r2SCAN+rVV10 shifted to the HSE06 gap run on Cs1 Pt1 S2 (Cmcm, No. 63) finished: refractive index at 589 nm (along a) = 1.69, refractive index at 589 nm (along b) = 2.43, refractive index at 589 nm (along c) = 0.08
r2SCAN shifted to the HSE06 gap run on Na3 S8 Te1 Y3 (R-3m, No. 166) finished: refractive index at 589 nm (across c) = 2.94, refractive index at 589 nm (along c) = 2.51
r2SCAN shifted to the HSE06 gap run on Cs2 Np3 O12 Pd1 (R-3m, No. 166) finished: refractive index at 589 nm (across c) = 2.31, refractive index at 589 nm (along c) = 2.46
r2SCAN+U shifted to the HSE06 gap run on Co1 O6 Os1 Ra1 (P312, No. 149) finished: refractive index at 589 nm (across c) = 2.90, refractive index at 589 nm (along c) = 2.61